Computed values

At the r2SCAN+rVV10 level, the cesium americium sulfide Cs₂AmS₃ in C2/m, monoclinic shows a shortest Am–S bond length of 2.75 angstrom and a shortest Cs–S bond length of 3.26 angstrom. At the r2SCAN+rVV10 level, the lanthanum bismuth antimonide LaBi₂Sb₂ in Cmcm, orthorhombic shows a perceptual lightness L* of 81, a CIE 1976 a* coordinate of 0.00, a colour coordinate b* of 1 and a C* of 1. At the r2SCAN+rVV10 level, Rb2TmYTe4 in P2/m shows a number of electrons in occupied 4p states per Rb atom of 6.0, a band center ε_4p − E_VBM of occupied Rb states of -11.24 eV, a number of electrons in occupied 5d states per Tm atom of 1.8, a number of electrons in occupied 4d states per Y atom of 1.8, a number of electrons in occupied 5s states per Te atom of 1.7 and a band center ε_5s − E_VBM of occupied Te states of -10.11 eV. According to r²SCAN, the Ir-Zn compound Ir₅Zn in P4/mmm, tetragonal has an ε′(633 nm) of -12 and an imaginary part of the dielectric function at 633 nm of 33. According to r2SCAN+rVV10, CrV2Se4S2 in P3m1 has an on-site magnetic moment m_Cr of 2.28 μ_B. According to r²SCAN, AsGe₃S₂Y₆ in C2/m, monoclinic (remark: metallic, and in good metals electrons carry most of the heat) has a B/G of 2.02, a longitudinal wave velocity of 4.95 km s⁻¹, a S-wave velocity VS of 2.70 km s⁻¹, an average elastic wave velocity vm of 3.01 km s⁻¹, a θD of 311 K and a minimum lattice thermal conductivity κ_min of 0.69 W/(m K). According to r²SCAN, the Sr-Pt-Zn compound SrPtZn₂ in R3̄m, rhombohedral has an optical absorption per unit volume of a small spherical particle in water between 400 and 700 nm of 29 μm²/μm³ and an optical absorption per unit volume of a small spherical particle in water between 700 and 1350 nm of 4.5 μm²/μm³. At the r2SCAN+rVV10 level, La8GeTe4S3 in R-3m shows a S quadrupolar coupling constant CQ (absolute value) of 0.825 MHz and a highest NQR transition frequency for S of 0.475 MHz. According to r2SCAN+rVV10, OS₂Sb₂ in P4/nmm, tetragonal has a CBM effective mass of 0.24 mₑ. At the r2SCAN+rVV10 level, H₅NO₆PV in Pca2₁, orthorhombic shows a main component Vzz of the EFG tensor at N of -0.40 ×10²¹ V/m², an EFG asymmetry parameter η at the N site of 0.77, a N quadrupolar coupling constant CQ (absolute value) of 0.200 MHz, a highest NQR transition frequency for N of 0.189 MHz, a main component Vzz of the EFG tensor at V of -5.53 ×10²¹ V/m² and an EFG asymmetry parameter η at the V site of 0.46. According to r²SCAN, LaSc2Ag2Sn2 in R-3m (remark: metallic, and in good metals electrons carry most of the heat) has a B/G of 1.68, a longitudinal wave velocity of 4.25 km s⁻¹, a S-wave velocity VS of 2.44 km s⁻¹, an average elastic wave velocity vm of 2.71 km s⁻¹, a θD of 280 K and a minimum lattice thermal conductivity κ_min of 0.61 W/(m K). At the r²SCAN level, the sodium chromium vanadium selenide Na₃CrV₂Se₆ in C2/m, monoclinic shows a volume of 20.9 Å^3/atom. At the r2SCAN+rVV10 level, C₅H₅Cl₂Ru in C2/c, monoclinic shows a main component Vzz of the EFG tensor at Ru of 8.04 ×10²¹ V/m², an EFG asymmetry parameter η at the Ru site of 0.90, a Ru quadrupolar coupling constant CQ (absolute value) of 89.5 MHz and a highest NQR transition frequency for Ru of 24.0 MHz. At the r2SCAN+rVV10 level, vacancy-ordered double perovskite Br₆Cs₂Hf shows a number of electrons in occupied 5p states per Cs atom of 6.0, a band center ε_5p − E_VBM of occupied Cs states of -6.49 eV, a number of electrons in occupied 5d states per Hf atom of 2.5, a number of electrons in occupied 4p states per Br atom of 5.5 and a band center ε_4p − E_VBM of occupied Br states of -1.35 eV. According to r²SCAN, the titanium silicide Ti₅Si in Cmmm, orthorhombic has a mean Bader charge on titanium atoms of 0.39 e and a mean Bader charge on silicon atoms of -1.93 e. At the r²SCAN level, the 119Sn Mössbauer parameters of P₂Pd₇SnTe₂ in I4/mmm, tetragonal shows an isomer shift (IS) at the Sn site relative to CaSnO₃ or SnO₂ of 1.67 mm/s, a Sn Mössbauer ΔEQ of -0.43 mm/s, a main component Vzz of the EFG tensor at Sn of 5.19 ×10²¹ V/m² and an EFG asymmetry parameter η at the Sn site of 0.00.